DFT results

MgZnSe2 (P3m1) / r²SCAN / hole effective mass (harmonic mean over directions) 0.469 m0